We ran PET-OMAD-S (machine-learned potential) on ordered W<sub>0.5</sub>Mo<sub>0.5</sub>Si<sub>2</sub> (Cmme, No. 67) and found that its formation energy is -0.52 eV/atom. When the (11-20) surface plane of HfSiC<sub>2</sub> (P6<sub>3</sub>mc, No. 186) (6.7 Å thin film) is calculated with DFT-PBEsol, the mean distance to the nearest neighbour is 1.902 Å, the distance between the film's outermost nuclei is 5.359 Å and the shortest distance between two atoms is 1.800 Å. When an Al atom occupying a Cd lattice site (Al<sub>Cd</sub>) in cubic cadmium selenide (F-43m, No. 216) (1/16 substitution) is calculated with PET-OMat-S+D3(BJ) (machine-learned potential), the substitution energy is -0.32 eV. We ran PBE+D3(BJ) on GaInSe<sub>3</sub> (R3m, No. 160) (remark: without LO-TO splitting) and found that its highest zone-center phonon is 285 cm-1. We ran PBEsol+D3 on Bi4S3Te3 (P-1) and found that its theoretical gap between filled and empty levels is 0.067 eV. We ran PET-OMat-S (machine-learned potential) on Ni<sub>2</sub>Pt<sub>2</sub>Co<sub>3</sub> (I4/mmm, No. 139) and found that its elastic constant C44 is 127.2 GPa and its Poisson's ratio (Hill average) is 0.296. When ordered MgS<sub>0.75</sub>Te<sub>0.25</sub> (Amm2, No. 38) is calculated with DFT-PBE, the theoretical band gap is 1.61 eV. We ran DFT-PBEsol on the (001) surface plane of epsilon-iron monosilicide (8.8 Å thin film) (remark: doubtful) and found that its mean distance to the nearest neighbour is 2.284 Å, its distance between the film's outermost nuclei is 7.371 Å and its shortest distance between two atoms is 2.261 Å. When Sn2S3Se (Ima2) is calculated with HSE06@PBE, the theoretical widest gap near the Fermi level is 1.518 eV and the theoretical gap between filled and empty levels is 1.518 eV. When Pt<sub>3</sub>Cu<sub>2</sub>Ca (Cmmm, No. 65) is calculated with MS2, the density of states within about 0.4 eV of the Fermi level is 0.607 states/eV per atom. When the (11-20) surface plane of BiSnCu<sub>2</sub> (P-6m2, No. 187) (8.5 Å thin film) is calculated with DFT-PBEsol (remark: doubtful), the density of states within about 0.2 eV of the Fermi level is 0.365 states/eV per atom. We ran DFT-r2SCAN on the (11-20) surface plane of rhombohedral germanium telluride (8.5 Å thin film) and found that its ionization potential is 4.87 eV. We ran DFT-r2SCAN on the (11-20) surface plane of Sc<sub>2</sub>CSe (R3m, No. 160) (5.7 Å thin film) and found that its ionization potential is 3.69 eV. We ran SCAN on a neutral Ru vacancy in Ba3ZrRu2O9 (P63/mmc) (30-atom cell) and found that its density of states within about 0.4 eV of the Fermi level is 0.528 states/eV per atom. When In2PSb (Pmn21) is calculated with PET-OMat-S+D3(BJ) (machine-learned potential), the volume is 29.9 Å³/atom. We ran DFT-PBEsol on CoNiPt2 (I4/mmm) and found that its energy of mixing from CoPt and NiPt in the P4/mmm structure is -4.126 meV/atom, its Poisson's ratio (Hill average) is 0.300, its longitudinal speed of sound in a polycrystal is 5.003 km/s, its transverse speed of sound in a polycrystal is 2.676 km/s and its elastic Debye temperature is 379.6 K. We ran DFT-PBE on the (10-11) surface plane of CoRh (R-3m, No. 166) (6.7 Å thin film) (remark: doubtful: it includes the strain energy of another functional's geometry) and found that its surface energy is 2.37 J/m2. When the (100) surface plane of Si<sub>5</sub>C (I-4m2, No. 119) (H-passivated thin film, t = 5.3 Å) is calculated with PET-MAD-S 1.6 (machine-learned potential), the surface energy relative to the bulk and H2 molecules is -0.155 J/m². When a P atom occupying a C lattice site (P<sub>C</sub>) (site 1 of 2) in ordered Si<sub>2.5</sub>Ge<sub>1.5</sub>C (Cm, No. 8) (1/6 substitution) is calculated with DFT-PBEsol, the density of states within about 0.4 eV of the Fermi level is 0.186 states/eV per atom. We ran DFT-PBEsol on MgTiO3 (P4mm) and found that its theoretical band gap is 2.83 eV. As measured, MgTiO3 (geikielite, R-3) has a band gap of 3.7 eV. We ran DFT-PBE on the (001) surface of Ni3Sn2 (Pnma) (4.1 Å film) and found that its density of states within about 0.2 eV of the Fermi level is 0.961 states/eV per atom. We ran revPBE+D3(BJ) on Se substituting for S in a sheet of SnS2 (1 in 24) and found that its electron affinity is 4.88 eV. We ran DFT-PBE on the (100) surface of SiGe (Pnma) (16.3 Å film, hydrogen-capped) and found that its theoretical band gap is 0.43 eV. Experimentally, Si0.5Ge0.5 (alloy, amorphous) has an optical gap of 1.43 eV (film, hydrogenated a-Si,Ge:H, about 50 at.% Ge, magnetron sputtered, Tauc plot). We ran PET-OMat-S (machine-learned potential) on Ag substituting for Ni (site 1 of 2) in CoNi3Si8 (Cmmm) (1 in 6) and found that its substitution energy is 3.16 eV.